calcite-type AlBO3 / DFT (r2SCAN) / strain ε of the best symmetry-retaining coincidence lattice with Si(111) 0.4 % / minimum matching area on Si(111) within 2% lattice mismatch 51 Å² / misfit strain ε on Si(111) (optimal simple match with symmetry preserved) 13.8 % / lattice mismatch strain with Si(111) at the best simple match 13.8 %